DFT results

At the r²SCAN+rVV10 level, Cs₃TlMg₂I₈ (P3̄m1) shows a closest Mg–I contact distance of 2.65 angstrom, a closest Tl–I contact distance of 3.32 angstrom and a closest Cs–I contact distance of 3.67 angstrom.